{"compound": "O interstitial near the amorphous HfO2/amorphous In2O3 interface", "system": "on the amorphous In2O3 side of interface 2 at 2.9 Å, 1 Hf + 2 In neighbours in the +1 state and 4 In in the -2 state", "method": "TASK", "remark": "one site in one model; the glass itself may hold the carrier; the defect moves or rebonds away from this site; a charge may be bound only by the small cell; the same calculation in HSE06 missed its lab check", "(+1/0) charge transition level above the VBM of amorphous In2O3 [eV]": 0.40}